crystal & system & functional & remark & N 1s core-electron binding energy shift (ΔCEBE) relative to N bound to 2 H and N in an isolated N2H4 molecule [eV] \\
\hline
clean (110)-oriented GaAs surface & N atom (in H3N2; bonded to H and N, and to Ga of the surface) of the adsorbed product of the step N2H4 → NHNH2* + H* (N2H4 dissociates at a bond to H), coverage = 0.74/nm2 & HSE06 ΔSCF on r2SCAN+rVV10 geometries & not checked against measurements; the product may have lower forms & -2.69 \\